DFT results

With r2SCAN+rVV10, we obtain for a vacuum-separated HfO2 (101) slab containing 6 cation planes and constructed from the tetragonal structure (space group P42/nmc) (Al in the cation layer nearest the surface, 2 Al-for-Hf substitution and 1 missing O per 45 Å² cell, nothing adsorbed, axes of the 3.6 × 3.6 × 5.2 Å cell) (remark: not checked against measurements; the doped film is only metastable) a reaction energy for Al doping from corundum with monoclinic HfO2 as the by-product of 0.507 eV per Al and a vacuum-level offset of the doped film minus that of the undoped film (dopant-side face relative to the opposite face) of 0.13 eV.